Computed values

Q: What does r2SCAN give for the (100) surface of Fe3NiP2 (Pmn21) (3.5 Å film)?
A: The density of states within about 0.2 eV of the Fermi level is 0.819 states/eV per atom, the spin polarisation near the Fermi level is -18.32 % and the largest spin moment on one atom is 2.627 μB.

Q: What does r²SCAN+D3(BJ) give for a (001)-oriented CaBi$_{2}$ surface (Cmcm, orthorhombic) (4.5 Å slab)?
A: The density of states within about 0.2 eV of the Fermi level is 0.795 states/eV per atom.

Task: estimate the PBEsol result for a (11-20)-oriented CoNiGeSi$_{3}$ surface (R3m, rhombohedral) (5.7 Å slab).
Answer: density of states within about 0.2 eV of the Fermi level 0.613 states/eV per atom

Q: What does PBEsol give for a slab cut parallel to the (111) plane of YIn$_{3}$ (thickness ~10 Å, Tl replacing the outermost In atoms) (remark: doubtful)?
A: The density of states within about 0.2 eV of the Fermi level is 0.548 states/eV per atom.

Q: What does LDA give for a (101)-oriented CuAl2-type Ta$_{2}$Ni surface (I4/mcm, tetragonal) (9.4 Å slab)?
A: The density of states within about 0.2 eV of the Fermi level is 1.056 states/eV per atom.

Q: What does PBE give for a sheet of NbSTe (R3m) (1 layer)?
A: The density of states within about 0.2 eV of the Fermi level is 1.109 states/eV per atom.

Q: What does LDA give for the (100) facet of TiSi (titanium monosilicide) (Cmmm, orthorhombic) (5.5 Å slab)?
A: The density of states within about 0.2 eV of the Fermi level is 0.967 states/eV per atom.

Task: estimate the PBEsol result for the (0001) surface of MgNi4S6 (R-3) (5.3 Å film).
Answer: density of states within about 0.2 eV of the Fermi level 0.885 states/eV per atom, spin polarisation near the Fermi level -38.64 % and largest spin moment on one atom 0.489 μB

Task: estimate the PBEsol result for the (10-10) surface of Hf2S (P63/mmc) (5.9 Å film).
Answer: density of states within about 0.2 eV of the Fermi level 1.219 states/eV per atom

Task: estimate the PBEsol result for a (100)-oriented CoAl$_{6}$ surface (C2/m, monoclinic) (8.6 Å slab).
Answer: density of states within about 0.2 eV of the Fermi level 0.471 states/eV per atom

Task: estimate the AM05 result for the (0001) surface of Zr3Al (P63/mmc) (5.0 Å film).
Answer: density of states within about 0.2 eV of the Fermi level 1.850 states/eV per atom

Task: estimate the PBE result for the (010) surface of Ta2NbCN2 (Amm2) (18.5 Å film).
Answer: density of states within about 0.2 eV of the Fermi level 0.382 states/eV per atom

Q: What does PBEsol give for a slab cut parallel to the (110) plane of CuZn (thickness ~8 Å, Ti replacing the outermost Cu atoms)?
A: The density of states within about 0.2 eV of the Fermi level is 1.076 states/eV per atom.

Task: estimate the r²SCAN+rVV10 result for a (11-20)-oriented NiAgAl$_{2}$ surface (R-3m, rhombohedral) (5.6 Å slab).
Answer: density of states within about 0.2 eV of the Fermi level 0.528 states/eV per atom

Task: estimate the PBE result for a (11-20)-oriented WMo$_{6}$ surface (R-3, rhombohedral) (5.9 Å slab).
Answer: density of states within about 0.2 eV of the Fermi level 1.043 states/eV per atom

Task: estimate the PBE result for a (010)-oriented TiMo surface (Cmmm, orthorhombic) (7.0 Å slab).
Answer: density of states within about 0.2 eV of the Fermi level 1.278 states/eV per atom